We ran r²SCAN on the B_P defect (site 1 of 3) in NbTa₅As₃P₃ in P3m1, No. 156 (1-in-9 replacement) and found that its energy of substitution is 2.6 eV.
When intermetallic Au₄Cu₂LiZn₂ in C2/m, No. 12 is calculated with r²SCAN, the density is 13.09 g/cm³, the avg. NN distance rNN is 2.638 Å, the cell length a is 11.94 Å, the b-axis length is 3.819 Å, the unit-cell parameter c is 6.160 Å and the lattice parameter β (conventional cell) is 108.0 °.
We ran SOGGA on Nb substituting for Ta in TaRhNiZn in I-4m2 (1 in 8) (remark: doubtful: the average over energy may be far from the value at the Fermi level itself, and can even change the other way) and found that its density of states within about 0.4 eV of the Fermi energy is 0.596 states/eV per atom.
We ran optB88-vdW on the (112̄0) face of Mg₂InN (magnesium indium nitride) in R3̄m, No. 166 (9.6-Å-thick slab) (remark: doubtful: it includes the strain energy of another functional's geometry) and found that its surface energy is 1.3 J/m2.
We ran r²SCAN on the Sc_Rh× defect (14-fold site) in Sc₂VRh₅B₂ (scandium vanadium rhodium boride) in P4/mbm, No. 127 (supercell of 40 atoms) and found that its maximum host-atom displacement is 0.161 Å.
We ran GGA-PBEsol on Sr₂K₂STe₂ in Immm, No. 71 and found that its electron band mass is 0.25 m₀.
We ran GGA-PBEsol on Ta₂TiFe₃As₃ (tantalum titanium iron arsenide) in Amm2, No. 38 and found that its density is 11.03 g/cm³, its avg. NN distance rNN is 2.424 Å, its cell length a is 3.696 Å, its b-axis length is 10.66 Å, its unit-cell parameter c is 6.133 Å and its average distance from Ti to its 15 nearest neighbors is 2.858 Å.
We ran r²SCAN on Au substituting for Cu in CuAl2O4 in I41/amd (1 in 4) (remark: doubtful: the run may have ended in a false, metastable or unconverged electronic or spin state) and found that its density of states within about 0.4 eV of the Fermi energy is 0.275 states/eV per atom, its near-EF spin polarization is -37.66 %, its net magnetic moment of the simulation cell (spin only) is 2.901 Bohr magnetons and its largest single-site spin moment (m_max) is 0.676 Bohr magnetons.
We ran DFT-LDA on Mn substituting for Pb (site 2 of 2) in Pb3O4 in Pbam (1 in 12) (remark: doubtful: the moment doesn't fit the electron count, so bands are partly filled on this k-mesh) and found that its net magnetic moment of the simulation cell (spin only) is 3.406 Bohr magnetons and its largest single-site spin moment (m_max) is 3.181 Bohr magnetons.
We ran DFT-LDA on Ir2Co4Pt in Imm2 and found that its net magnetization is 0.6 Bohr magnetons per atom.
We ran r²SCAN on the Au_Pd× defect (site 2 of 5) in intermetallic NbPd₁₄Au in P4/mmm, No. 123 (supercell of 32 atoms) and found that its density of states within about 0.4 eV of the Fermi energy is 0.985 states/eV per atom.
When the (001) face of Pt₆Cu₅As (platinum copper arsenide) in Immm, No. 71 (17.6-Å-thick slab) is calculated with HSE, the vacuum work function is 5.1 eV.
We ran HSE on the Ge_Ga defect in InGa₂Al₃P₆ (indium gallium aluminum phosphide) in P4̄m2, No. 115 (1-in-4 replacement) and found that its computed largest eigenvalue gap in the neighborhood of the Fermi level is 1.545 eV and its computed energy gap between occupied and unoccupied states is 0.000 eV.
We ran r²SCAN on Hf₅TiN₅ (hafnium titanium nitride) in C2/m, No. 12 and found that its cell length a is 9.977 Å, its b-axis length is 4.524 Å and its unit-cell parameter c is 6.309 Å.
We ran GGA-PBEsol on the (110) surface of Ti2WNi in P4/mmm (4.4 Å film) (remark: doubtful) and found that its density of states within about 0.2 eV of the Fermi energy is 1.233 states/eV per atom.
We ran r²SCAN on the V_Zn× defect (site 1 of 2) in CaZnGe (calcium zinc germanide) in P6̄m2, No. 187 (supercell of 36 atoms) and found that its average outward breathing displacement of the defect's nearest neighbours is -0.043 Å and its maximum host-atom displacement is 0.101 Å.
When BaScAgSe₃ (barium scandium silver selenide) in P2₁/m, No. 11 is calculated with r²SCAN, the computed bandgap is 0.9 eV.
We ran GGA-PBEsol on a (100)-oriented Sc₅GeTe₅ surface in C2/m, No. 12 (6.0-Å-thick slab) and found that its density of states within about 0.2 eV of the Fermi energy is 0.667 states/eV per atom.
When Rb2TeCl6 in I4/m is calculated with DFT-LDA, the electron band mass is 0.67 m₀.
We ran GGA-PBEsol on the V_Ru× defect (site 1 of 3) in intermetallic Ru₅AuGa₆ in Immm, No. 71 (supercell of 24 atoms) and found that its density of states within about 0.4 eV of the Fermi energy is 0.471 states/eV per atom.
We ran GGA-PBEsol on the (10-10) surface of Mo2PtC in P-3m1 (10.0 Å film) and found that its vacuum work function is 4.3 eV.
When a (010)-oriented ordered In₀.₅Al₀.₅P₀.₂₅Sb₀.₇₅ surface in Cm, No. 8 (10.9-Å-thick slab) is calculated with HSEsol, the computed bandgap is 1.2 eV.
When the W_Ti defect (site 3 of 3) in Ti₅CrN₆ (titanium chromium nitride) in C2/m, No. 12 (1-in-15 replacement) is calculated with GGA-PBEsol (remark: not the ground state), the energy of substitution is 3.3 eV.
When the Si_Ga defect in TlSe-type In₀.₅Ga₀.₅Te in I4/mcm, No. 140 (1-in-8 replacement) is calculated with HSE (remark: doubtful: it includes the strain energy of another functional's geometry), the energy of substitution is 1.4 eV.
We ran PET-OMat-S (machine-learned potential) on Zn₂Pb₃S₂Te₃ in Cm, No. 8 and found that its formation energy from the elements is -0.4 eV atom⁻¹.
When the V_Sb× defect in HSbS₂ in P1̄, No. 2 (supercell of 32 atoms) is calculated with DFT-LDA, the computed largest eigenvalue gap in the neighborhood of the Fermi level is 0.425 eV and the computed energy gap between occupied and unoccupied states is 0.000 eV.
When a neutral Mo-on-W antisite in NbWMo2 in Fm-3m (32-atom cell, from the pure elements) is calculated with r²SCAN, the formation energy is 0.1 eV.
When the Pd_Te× defect in SrPdTe (strontium palladium telluride) in P6₃/mmc, No. 194 (supercell of 24 atoms) is calculated with HISS, the computed largest eigenvalue gap in the neighborhood of the Fermi level is 0.509 eV and the computed energy gap between occupied and unoccupied states is 0.509 eV.
When the Sb_Ge defect in ordered TaVGe₀.₅Si₀.₅ in P4mm, No. 99 (1-in-4 replacement) is calculated with GGA-PBEsol, the density of states within about 0.4 eV of the Fermi energy is 0.620 states/eV per atom.
When the (110) surface of PbSe2 in Pa-3 (10.1 Å film) is calculated with TM (remark: doubtful: it includes the strain energy of another functional's geometry), the surface energy is 0.3 J/m2.
When the Gd_Ta defect in orthorhombic lanthanum tantalate (1-in-4 replacement) is calculated with GGA-PBEsol, the cell length a is 3.908 Å, the b-axis length is 14.43 Å, the unit-cell parameter c is 5.860 Å, the average distance from the dopant site to its 6 nearest neighbors is 2.308 Å and the change in average atomic volume is 2.062 %.
We ran vdW-DF2 on Sn₂Zr₈C₄SbAs in Imm2, No. 44 (remark: doubtful: it includes the strain energy of another functional's geometry) and found that its formation energy from the elements is -0.7 eV atom⁻¹.